Simulation summary

Mg2S5Zn3 (I-4m2)
functional: GAM
remark: doubtful: it includes the strain energy of another functional's geometry
E_form: -0.8 eV per atom

Ge2SeTe (R3m)
functional: BLYP
remark: doubtful: it includes the strain energy of another functional's geometry
E_form: -0.1 eV per atom

Rh2SnY (I4/mmm)
functional: DFT (r2SCAN)
E_form: -0.8 eV per atom

NbSSe5W2 (Cm)
functional: DFT-LDA
remark: doubtful: it includes the strain energy of another functional's geometry
E_form: -0.8 eV per atom

Si3VW4 (I4/mcm)
functional: PET-OMat-S (machine-learned potential)
E_form: -0.3 eV per atom

Na5AgAs2S8 (Pm)
functional: DFT (r2SCAN)
E_form: -0.8 eV per atom

In2Sb4Se4Te5 (Cm), two-dimensional structure, 1 layer
functional: r²SCAN+D3(BJ)-ATM
E_form: -0.2 eV per atom

CdMgO6Zn4 (Cmmm)
functional: TPSS
remark: doubtful: it includes the strain energy of another functional's geometry
E_form: -1.5 eV per atom

Br2ClCs2IPt (Pm)
functional: WC
remark: doubtful: it includes the strain energy of another functional's geometry
E_form: -1.3 eV per atom

F6MgZn2 (P-31m)
functional: SevenNet-0 (machine-learned potential)
E_form: -2.7 eV per atom

BaFeNiO8P2 (R3)
functional: GAM
remark: doubtful: it includes the strain energy of another functional's geometry
E_form: -1.9 eV per atom

NiOsAl4B4 (P4/m)
functional: DFT (PBEsol)
E_form: -0.2 eV per atom